Computed values

r2SCAN meta-GGA gives Zn3MgSr4 [No. 25] an electric field gradient (EFG) Vzz at magnesium nuclei of 0.98 ×10²¹ V/m², a Mg quadrupolar asymmetry parameter ηQ of 0.72, a magnitude of CQ(Mg) of 4.73 MHz and a highest ν_NQR(Mg) of 1.31 MHz.
r2SCAN meta-GGA gives 121Sb Mössbauer spectroscopy of CuZr4Sb7 [No. 100] a mean isomer shift δ with respect to InSb of 0.42 mm/s.
r2SCAN meta-GGA predicts that IrFe3Sc2 [No. 194] has a maximum ρλ over the transport axes of 27.0 ×10⁻¹⁶ Ω m² and a charge-current spin polarization Pj of 15 %.
r2SCAN meta-GGA predicts that In3AgPt4Ba2 [No. 115] has a real part of the dielectric function at 633 nm of -6.0 and an imaginary part of the relative permittivity at 633 nm of 12.
HSE06 hybrid DFT gives Ag3SbO4 [No. 91] a theoretical band-gap energy of 1.07 eV.
r2SCAN meta-GGA gives CsRbAgF4 [Cmcm] a ΔHf of -2.30 eV atom⁻¹.
r²SCAN+U gives MnNiZnF6 [No. 163] an effective mass of electrons of 0.49 m₀.
r2SCAN meta-GGA predicts that GaHfRh2 [No. 123] has a CIELAB lightness of 75, an a* of 3, a b* value of -2 and a CIELAB chroma C* of 3.
r2SCAN meta-GGA predicts that CuPtLa2 [No. 38] has an average QTAIM charge of La of 1.36 e, an average QTAIM charge of Pt of -1.74 e and an average QTAIM charge of Cu of -0.97 e.
r2SCAN meta-GGA gives GaPd2Ce [No. 62] an electron occupation of the 4s subshell per gallium atom of 1.2, a barycentre of the filled part of the Ga 4s band referenced to the Fermi energy of -6.78 eV, an electron occupation of the 4p subshell per gallium atom of 2.2 and a barycentre of the filled part of the Ga 4p band referenced to the Fermi energy of -2.71 eV.
r²SCAN+U+rVV10 gives Cr(NH3)4(OH)Cl2·2H2O [No. 2] an electric field gradient (EFG) Vzz at chromium nuclei of 0.60 ×10²¹ V/m², a Cr quadrupolar asymmetry parameter ηQ of 0.86, a magnitude of CQ(Cr) of 2.18 MHz and a highest ν_NQR(Cr) of 1.22 MHz.
r²SCAN+rVV10 shifted to the HSE06 gap gives Al2Ba3S6 [No. 15] an index of refraction at 589 nm for light polarized 12° from the c-axis of 2.17, a refractive index along the b axis at 589 nm of 2.20 and an index of refraction at 10° to the a-axis for a wavelength of 589 nm of 2.23.